First-principles data

4H-SiC, (N_i–C_i) defect complex, 4H polytype, charge -1, C1 symmetry, atom: the defect's C, with 2 C and 2 Si as neighbours; DFT-r2SCAN; largest wavenumber from the one-atom partial Hessian (rest of the lattice frozen): 1125 cm-1; ν̃_E (intermediate-stiffness axis, all other atoms fixed): 800 cm-1; Einstein wavenumber along the softest principal axis (all other atoms fixed): 563 cm-1
diamond cubic Si (Fd-3m), Pt on Si's site next to interstitial O, charge 0, Cs symmetry, atom: the defect's O, with 2 Si as neighbours; DFT-r2SCAN; largest wavenumber from the one-atom partial Hessian (rest of the lattice frozen): 1003 cm-1; ν̃_E (intermediate-stiffness axis, all other atoms fixed): 170 cm-1; Einstein wavenumber along the softest principal axis (all other atoms fixed): 138 cm-1